With r2SCAN+rVV10, we obtain for Ar in an interstitial position in cubic ordered In₀.₇₅Al₀.₂₅As (P4̄3m, no. 215) (alloy with an ordered atomic arrangement) a shortest Ar–In separation, defect charge +2 of 2.81 Å.